Calculated properties

| Compound | Space group | Theory | Calculated least direct gap [eV] |
|---|---|---|---|
| Mg2HgF6 | Pnma, orthorhombic | HSE06 | 5.32 |